First-principles data

r²SCAN run on Al2IrO6 in P42/mnm finished: Q_LSP (−ε′/ε″) at 633 nm = 0.00, 633 nm reflectivity = 44 %, avg. imaginary dielectric constant from band-to-band transitions (800–2500 nm) = 9.9, mean absorption cross section per unit volume of a small sphere in water at wavelengths from 700 to 1350 nm = 6.2 μm² per μm³, mean absorption cross section per unit volume of a small sphere in water at wavelengths from 400 to 700 nm = 34.7 μm² per μm³